| compound | system | theory | remark | formation energy E_f at the most favorable site for OH with two neighboring trapped electrons at charge -1 [eV] |
|---|---|---|---|---|
| interstitial H in amorphous InGaZnO4 of low density (5.53 g/cm³) | 168-atom sample no. 4, Fermi level at the conduction band minimum, against ½H2 | HISS | a learned potential made the glass; not checked against measurements; includes a lasting rearrangement of the glass | -0.60 |